With transition-state theory on HSE06-D3(BJ)//r2SCAN+rVV10, we obtain for HfCl4 adsorbed on a full inhibitor layer of 1,3-diisopropylimidazol-2-ylidene (bound by IiPr + H* → C9H17N2*; 0.7 per nm²) on amorphous SiO2 with 4.1 OH per nm² (1.45 nm² cell, gas at 10 Pa) (remark: not checked against measurements; one patch of a glass that a learned potential made; the slab has a lower form; with estimated vibrations) a log10 of the equilibrium fractional coverage by the intact molecule at 250 °C, ignoring reactions of 0.0.
Calculations on bis(ethylbenzene)molybdenum adsorbed on a full inhibitor layer of aniline (bound by aniline + OH* → C6H6N* + H2O; 4.5 per nm²), less one molecule per cell, on amorphous Al2O3 with 7.2 OH per 100 Å² of surface (supercell area 1.11 nm², p_gas = 10 Pa) with transition-state theory on r2SCAN+rVV10 (remark: not checked against measurements; one patch of a glass that a learned potential made; the slab has a lower form; with estimated vibrations) yield a log10 of the equilibrium fractional coverage by the intact molecule at 250 °C, ignoring reactions of -6.9.